First-principles data

We ran r2SCAN+rVV10 and r2SCAN on Ba2Ca2BiSbO (space group I4mm) and found that its elastic constant C11 is 83.9 GPa, its elastic constant C12 is 34.3 GPa, its elastic constant C13 is 20.8 GPa, its elastic constant C33 is 77.0 GPa, its elastic constant C44 is 20.6 GPa and its elastic constant C66 is 54.7 GPa. We ran DFT (r2SCAN) on monoclinic KNO2 (space group Cm, #8) and found that its elastic constant C46 is 3.4 GPa.